Calculated properties

r2SCAN on r2SCAN+rVV10 geometries predicts that a C atom (in C3H9HfNO; bonded to 3 H and N) of the adsorbed product of the step (O)2Hf(NEtMe)2* + H2O → (O)2Hf(NEtMe)(OH)* + HNEtMe (earlier: Hf(NEtMe)4 binds at O-H and loses NEtMe as HNEtMe, then the grafted group loses NEtMe as HNEtMe to another O-H) on amorphous SiO2 with 4.1 OH per nm² (coverage 0.69 per nm²) (remark: one small patch, and a learned potential made the glass; the surface is metastable, as it has a lower form; the product may have lower forms) has a net Bader charge of the carbon atom in the ground state of 0.33 e, a QTAIM charge of C in the presence of the core hole, including the hole's charge of -0.74 e and a Bader electrons gained by the adsorbate upon core-hole creation (overestimates the charge transfer) of 0.09.
r2SCAN on r2SCAN+rVV10 geometries gives a C atom (bonded to 3 H and C; one of 2 alike) of intact adsorbed iPrOH on O-precovered Ru(0001) (0.25 ML, hcp sites, 2×2) (surface concentration Γ = 0.99 nm⁻²) a net Bader charge of the carbon atom in the ground state of 0.01 e and a range (max − min) of C 1s shifts over like atoms in the initial-state approximation of 0.15 eV.
r2SCAN on r2SCAN+rVV10 geometries gives a C atom (in C6H18HfN3O3; bonded to 2 H, N and O) of the adsorbed product of the step O-Hf(NMe2)3* + O3 → O-Hf(NMe2)2(NMeCH2-OOOH)* (earlier: Hf(NMe2)4 binds at O-H and loses NMe2 as HNMe2) on hydroxylated m-HfO₂(1̄11) with terminal and bridging OH coverages of 2.3 and 2.3 nm⁻² (surface concentration Γ = 0.76 nm⁻²) (remark: the product may have lower forms) a net Bader charge of the carbon atom in the ground state of 0.83 e, a QTAIM charge of C in the presence of the core hole, including the hole's charge of -0.26 e and a Bader electrons gained by the adsorbate upon core-hole creation (overestimates the charge transfer) of 0.17.
r2SCAN on r2SCAN+rVV10 geometries predicts that a C atom (bonded to 2 H, O and C; one of 4 alike) of intact adsorbed Si(OEt)4 on bare (110)-oriented molybdenum surface (surface concentration Γ = 0.89 nm⁻²) (remark: partly dissociated, with a bond stretched by over 18%) has a net Bader charge of the carbon atom in the ground state of 0.48 e, a QTAIM charge of C in the presence of the core hole, including the hole's charge of -0.62 e, a Bader electrons gained by the adsorbate upon core-hole creation (overestimates the charge transfer) of 0.56 and a range (max − min) of C 1s shifts over like atoms in the initial-state approximation of 0.19 eV.